DFT results

harmonic transition-state theory on r2SCAN+rVV10//rev-vdW-DF2 gives the reaction Rh(acac)(CO)2* → Rh(CO)2* + acac* on Rh(111) precovered with 3.8 NH per nm² (1.57 nm² cell, acac: acetylacetonate) (remark: the same calculation in rev-vdW-DF2 missed its lab check on clean surfaces' barriers; the slab's lower magnetic state isn't used; may be too fast, as any rise to the separated fragments isn't counted) a base-10 logarithm of the forward reaction rate constant in s⁻¹ at 200 °C of 3.7, a base-10 logarithm of the forward reaction rate constant in s⁻¹ at 300 °C of 5.6, a base-10 logarithm of the forward reaction rate constant in s⁻¹ at 400 °C of 6.9 and a common logarithm of the reaction probability per surface collision from the gas phase at 300 °C, layer blocking not included of 0.0.